formula; case; functional; remark; vertical transition level relative to the a-ZrO2 valence band maximum, q = +1 → +2 [eV]; structural relaxation energy after vertical charging, q = +1 to q = +2 [eV]; ΔQ (+2/+1) [amu^½ Å]
O vacancy in the vicinity of the a-Al2O3/a-ZrO2 interface; layer: amorphous ZrO2, distance from interface 2: 4.1 Å, bonded atoms: 3 Zr; hybrid DFT (HSE06); "one site in one model; a metastable level; the glass itself may hold the carrier; not converged with the cell's size; a lower structure may be missing; this method missed its lab check; includes rebonding"; 3.06; 1.27; 17.5